4H-SiC (space group P63mc), As on Si's site next to interstitial H, on the hexagonal site of Si, net spin 0 μB at charge +2 and 1 μB at charge +1, in a metastable form at charge +1
functional: HSE06 + one-dimensional multiphonon theory
remark: one charge is never the lowest (negative U); the pair isn't bound at some charges; one vibration describes it poorly; from an extrapolated curve; near or past the s-wave limit, so it only shows fast capture; such values missed their lab check badly, and real capture can be far faster
electron-capture cross section of the +2 charge state at 300 K, direct multiphonon process: 9.7e-14 cm²
electron-capture cross section of the +2 charge state at 150 K, direct multiphonon process: 1.9e-13 cm²
electron-capture cross section of the +2 charge state at 450 K, direct multiphonon process: 6.4e-14 cm²
electron capture coefficient C$_n$ at 300 K by direct multiphonon capture, initial charge state +2: 1.9e-06 cm³/s
E$_σ$ for electron capture near 300 K, initial charge state q = +2: -0.03 eV

Ti$_2$AlC (titanium aluminum carbide) (space group P6$_3$/mmc, #194), F bound to the C vacancy, F coordinated by 6 Ti
functional: r2SCAN
remark: not checked against measurements
binding energy of interstitial fluorine to the vacancy excluding ZPE (positive for attraction): 1.43 eV
interstitial F–vacancy binding energy including zero-point energy (positive = attractive): 1.41 eV

aqueous H$_3$O⁺-assisted acid hydrolysis of the Si-H bond in the Si model cluster Si(SiH$_3$)F$_2$-H, 3 extra explicit H2O, [etchant] = 1 M, associative pathway
functional: LC-ωPBE-D3(BJ)/SMD//B3LYP-D4
remark: this method missed its lab check; probably too high, as the hydronium must stay beside the bond
Δ‡G at 25 °C (greatest increase from the reactants or any preceding local minimum): 101.5 kJ/mol
log10 of the pseudo-first-order Eyring rate constant per bond in s⁻¹ at 25 °C and 1 mol/L etchant: -5.0

rutile SnO$_2$, P-for-O substitution (PO), μ$_{tot}$(q = +4) = 1 μB, μ$_{tot}$(q = +3) = 0 μB
functional: HSE06
remark: it has rearranged away from the named sites; one charge is never the lowest (negative U); the same atoms are lower as another defect; an unsure charge correction; such energies were too low in their lab check
E$_{abs}$ for electron photoemission to the conduction band from q = +3 (vertical): 0.96 eV
classical (Franck-Condon) emission energy for radiative hole capture at charge +3: 1.90 eV

cubic GaP, O-for-P substitution next to an O-for-P substitution (OP–OP), charge -2, C1 symmetry, local vibrational mode: the 3rd highest of 5, shared by the defect's O and O
functional: r2SCAN
remark: the cell may be too small
change in harmonic vibrational wavenumber when oxygen-18 replaces both oxygen-16 atoms of the defect: -22.8 1/cm

the first intermediate in the aqueous cleavage of the Si-N bond of Si(NH2)3-NHSiF3 (a cluster model of silicon nitride) by HF with H3O⁺, 3 further explicit waters, etchant at 1 mol/L, its parts already together, associative path; at this point: adduct
functional: B3LYP-D4/C-PCM
new-bond length d(Si–F): 1.764 Å

interstitial H in amorphous Sn-Zn oxide (Sn:Zn = 2:1)
functional: HISS
remark: a learned potential made the glass; not checked against measurements; some of its traps are shallow in r2SCAN, and may ionise in a larger cell
standard deviation across sites of the energy of a hydroxyl next to two trapped electrons relative to the hydride in charge state -1: 0.71 eV

loss of one I atom from adsorbed CH$_3$I to the surface, forming CH$_3$* and I*, on Al-terminated Ni$_2$Al$_3$(10$\bar{1}$1)
functional: rev-vdW-DF2
C-I bond length in the transition state (breaking bond): 2.72 Å
abs(ν$_{imag}$) at the TS, rigid slab: 228 1/cm
net Bader charge on the adsorbate in the activated complex: -0.68 e
zero-point energy correction to the forward activation energy: -0.08 eV

β-Si3N4(0001) with 6.0 NH2 and 6.0 NH per nm², C atom (in C6H18N3Zr; bonded to 2 H, N and C; one of 2 alike) of the adsorbed product of the step N-Zr(NEtMe)3* + NH3 → N-Zr(NH2)(NEtMe)2* + HNEtMe (earlier: Zr(NEtMe)4 binds at N-H and loses NEtMe as HNEtMe), coverage 0.67 per nm²
functional: r²SCAN on r²SCAN+rVV10 geometries
remark: the product may have lower forms
net Bader charge of the carbon atom in the ground state: 0.42 e
C Bader charge (core-hole state, incl. hole charge): -0.71 e
adsorbate's uptake of Bader electrons in response to core ionisation (overstates the charge transfer): 0.11
range of initial-state C 1s core-level shifts among like atoms (max − min): 0.17 eV

uncovered (0001) face of cobalt, Si atom (bonded to 2 H and 2 I) of intact adsorbed SiH2I2, coverage = 1.19/nm2
functional: PBEsol ΔSCF on r²SCAN+rVV10 geometries
remark: not checked against measurements; at best metastable, as a reacted form is lower
work-function-corrected Si 2p3/2 BE shift (adsorbate-free surface Φ added) relative to Si coordinated by 2 H and 2 I in gas-phase SiH$_2$I$_2$: -2.21 eV

(10$\bar{1}$0) surface of AlN, otherwise clean, reaction OH* + H* → O* + H2(g) (elimination from an adsorbed fragment; the group's H leaves with the other site's H, and its O atom bonds to that site) at two bonded surface atoms (Al-OH and N-H), calculated in a cell of 1.23 square nanometers
functional: r²SCAN+rVV10
zero-point correction to the reaction energy to the separated products: -0.32 eV

elementary step *CH$_3$N(CH$_2$)CHC(CH$_2$)O → *CH$_3$N(CH)CHC(CH$_2$)O + *H on the Ni/Si-terminated (010) facet of NiSi in the cell setting with b < a < c
functional: r²SCAN+rVV10//rev-vdW-DF2
remark: not checked against measurements
ΔE of reaction with adsorbates at infinite separation: 0.29 eV

reaction SiH3CH3* → CH3* + SiH3* on Si-terminated CoSi2(111) precovered with 1.3 iPr-amd per nm², 1.49 nm² cell, iPr-amd: N,N'-diisopropylacetamidinate
functional: harmonic transition-state theory on RPBE//rev-vdW-DF2
remark: the reactant is unbound in this method, so this means little
log10 of the forward rate constant in s⁻¹ at 200 °C: -19.3
log10 of the forward rate constant in s⁻¹ at 300 °C: -14.2
log10 of the forward rate constant in s⁻¹ at 400 °C: -10.5

zincblende GaAs, B-for-Ga substitution next to the H interstitial ($\mathrm{B_{Ga}}$–$\mathrm{H_{i}}$), charge +1, Cs symmetry, local vibrational mode: the 3rd highest of 6
functional: PBEsol at r²SCAN's lattice
remark: the structure may be metastable in r2SCAN
harmonic wavenumber for a supercell of 64 lattice sites with single-k-point sampling: 513 1/cm

monoclinic HfO$_2$($\bar{1}$11) fluorinated to 18.3 F atoms/nm², intact adsorbed trisilylamine, coverage = 0.76/nm2
functional: r²SCAN on r²SCAN+rVV10 geometries
remark: the surface is metastable, as it has a lower form; a bond of the surface opens
ΔVL on adsorption with respect to the adsorbate-free substrate: -0.38 eV

uncovered (110) face of molybdenum, C atom (in C4H12N2Ti; bonded to 3 H and N; C-N 1.44 Å) of the adsorbed product of the step Ti(NMe2)3* → Ti(NMe2)2* + NMe2* (earlier: Ti(NMe2)4 dissociates at its bond to NMe2), coverage = 0.89/nm2
functional: r²SCAN on r²SCAN+rVV10 geometries
remark: the product may have lower forms
net Bader charge of the carbon atom in the ground state: 0.38 e

a-Ga-Zn-O (cation ratio Ga:Zn = 1:5), Zn atom (neighbours O at 1.90, 2.01 and 2.17 Å; H at 1.63 Å; nearest metal Zn at 2.62 Å; 1.63 Å from the defect) at an O vacancy holding two H (charge 0; as two H on metals; the missing O was bonded to 1 Ga and 3 Zn; nearest metals Ga at 1.6 Å, Zn at 2.1 Å, Zn at 2.2 Å, Zn at 3.0 Å and Zn at 3.5 Å)
functional: LAK ΔSCF on r²SCAN geometries
remark: not checked against measurements; a learned potential made the glass; includes a lasting rearrangement of the glass
Zn 2p core-level binding energy shift relative to the Zn average in the defect-free film: -0.12 eV

α-cristobalite SiO2(101) with 4.9 single silanols per nm², band of the O-H stretch of weakly hydrogen-bonded OH bonded to Si (the lower in wavenumber of 2 such; 2 modes per cell) at the reacting site before the step O-H* + HfI4 → O-HfI3* + HI, 1.6 nm² cell
functional: PBEsol
remark: not checked against measurements
out-of-plane IR intensity per cell: 30 km/mol

β-Ga2O3 (space group C2/m), Fe on Ga's site, charge -1, spin 2, on the Ga site with 6 O at a mean 2.00 Å, about Cs symmetry, nucleus: Ga with 6 O at 1.89 to 2.11 Å, 3.04 Å from the atom with the most spin, mean of 2 alike
functional: HSE06
remark: rough, as it's sensitive to the k-mesh; the isotropic part lacks core polarization
gallium-69 contact hyperfine constant: -7.86 MHz
anisotropic part (A∥ − a$_{iso}$)/2 of the ⁶⁹Ga hyperfine interaction: 0.58 MHz

gas-phase dissociative ionization e⁻ + Hf(NHMe)(NMe2)3 → Hf(NHMe)(NMe2)2 + NMe2⁺ (rearranged) + 2 e⁻
functional: PBE0-D3(BJ)//ωB97X-D3(BJ)
remark: not checked against measurements
thermochemical onset at 0 K: 9.79 eV

solid In(tBu)3, molecular solid, P21/c, 4 f.u. per primitive cell
functional: r²SCAN+rVV10//rev-vdW-DF2
remark: the same calculation in rev-vdW-DF2 missed its lab check on differences between like compounds
enthalpy of sublimation at 298 K: 95.8 kJ/mol

tetragonal SrTiO$_3$, Re-for-Ti substitution (ReTi), μ$_{tot}$(q = +3) = 0 μB, μ$_{tot}$(q = +2) = 1 μB
functional: HSE06
remark: depends on the cell's size; may include a distortion of the host itself; such values missed their lab check
emission FWHM at 0 K for hole capture in charge state +2: 0.56 eV

Janus monolayer Si$_2$SSe of SnS type with Si–S in the top sublayer and Si–Se in the bottom sublayer, relaxed from a polar initial structure
functional: HSE06 on r²SCAN+rVV10 geometries
remark: not checked against measurements; another form is lower than the polar one
calculated band gap: 1.98 eV

diamond cubic Si (space group Fd-3m), Be on Si's site, charge -1, spin 1/2, about Cs symmetry, nucleus: Si with 4 Si at 2.36 to 2.38 Å, 5.78 Å from the atom with the most spin, mean of 2 alike
functional: r²SCAN on HSE06 geometries
remark: probably depends on the cell's size
∫(ρ↑ − ρ↓) dV over the atom's Voronoi cell: 0.031 electrons

Pd$_2$Si (palladium silicide) (space group P$\bar{6}$2m, #189), La-for-Si substitution (LaSi), lowest-energy inequivalent site, rich limits bounded by the elemental phases or spontaneous vacancy formation, competing compounds not considered
functional: RPBE on r²SCAN geometries
remark: not checked against measurements
defect formation energy of dissolved La, Pd-rich chemical potentials, bulk La reference: -1.43 eV
defect formation energy of dissolved La, Si-rich chemical potentials, bulk La reference: 0.56 eV

isolated Ni adatom on Cu(110) under 1.5% biaxial tensile strain
functional: r²SCAN+rVV10
shortest distance to an Cu atom at the transition state of the lowest-barrier hop: 2.29 Å
vertical distance above the clean surface's outermost atom at the saddle of the minimum-barrier hop: 1.04 Å
QTAIM (Bader) charge at the saddle point of the lowest-barrier hop: 0.05 e
magnitude of the adatom's Hirshfeld magnetic moment (spin only) at the easiest hop's transition state: 0.97 μ_B

a-In-Ga-O (cation ratio In:Ga = 1:2), Ga atom (bonded to 5 O; 2.54 Å from the defect) at an O vacancy (charge +2; the missing O was bonded to 2 In and 1 Ga; nearest metals Ga at 2.2 Å, In at 2.5 Å, Ga at 2.5 Å, In at 2.9 Å and In at 3.5 Å)
functional: HSE06 on r²SCAN geometries
remark: such values missed their lab check; a learned potential made the glass
NQCC C_Q for Ga-71: -21.4 MHz

amorphous Ga-Zn oxide (Ga:Zn = 1:1), O atom (bonded to 1 Ga and 3 Zn; 3.30 Å from the defect) at an O vacancy (charge +2; the missing O was bonded to 2 Ga and 1 Zn; nearest metals Ga at 1.9 Å, Zn at 2.0 Å, Ga at 2.7 Å, Ga at 3.3 Å and Zn at 3.4 Å)
functional: r2SCAN
remark: such values missed their lab check; a learned potential made the glass
¹⁷O NMR quadrupolar coupling parameter C_Q: 1.51 MHz
EFG tensor asymmetry: 0.88

the aqueous oxidation of the Si-H bond of SiH(SiH3)2-H (a cluster model of silicon) by HO2⁻, no further explicit waters, etchant at 1 mol/L, multistep oxidation
functional: r²SCAN-D4/SMD//B3LYP-D4
remark: this method missed its lab check; in ωB97M-V/SMD it lies below a neighboring minimum, so is no barrier from that side; with so few waters the separated reactants lie too high, so the etchant seems too reactive
activation free energy from the separated reactants to the first transition state (Si–O bond formation) at 25 °C: 17.7 kJ/mol

AlN in the NaCl (B1) structure containing 8.33% boron and 8.33% lanthanum on the metal sites, zero stress, one Al$_{40}$B$_4$La$_4$N$_{48}$ special quasirandom structure (SQS)
functional: r²SCAN+rVV10
cell volume per cation: 18.73 Å^3

a-In-Zn-O (cation ratio In:Zn = 1:2), O atom (neighbours Zn at 1.95 Å (which has 4 O), Zn at 1.99 Å (3 O), In at 2.11 Å (5 O), In at 2.34 Å (6 O); 2.7 Å from the defect) at an O vacancy holding two H (charge 0; as two H on metals; the missing O was bonded to 1 In and 3 Zn; nearest metals Zn at 1.9 Å, Zn at 2.0 Å, In at 2.1 Å, Zn at 2.7 Å and Zn at 2.9 Å)
functional: r2SCAN
remark: not checked against measurements; a learned potential made the glass; with the core hole its sign may differ
ΔE$_B$(O 1s, initial state) with respect to the pristine-film O average: 0.63 eV
initial-state contribution to the O 1s binding energy shift, referenced to the same atom with no defect present: 0.53 eV

a-In-Zn-O (cation ratio In:Zn = 1:3), H on metal at an O vacancy holding two H (charge 0)
functional: LAK on r²SCAN geometries
remark: such values missed their lab check, which had only other elements; a learned potential made the glass; some sites include a lasting rearrangement of the glass
arithmetic mean of the ²H C_Q magnitudes at 14 sites: 0.062 MHz
min. absolute ²H QCC (C_Q, 14 sites): 0.031 MHz
²H C_Q magnitude (max. of 14 sites): 0.078 MHz
1σ scatter of absolute ²H C_Q values over 14 sites: 0.014 MHz
⟨abs(C_Q)⟩ of ²H over 4 sites bonded to 1 In and 1 Zn: 0.068 MHz
average absolute quadrupolar coupling constant C_Q of H-2, 6 sites bonded to 2 Zn: 0.059 MHz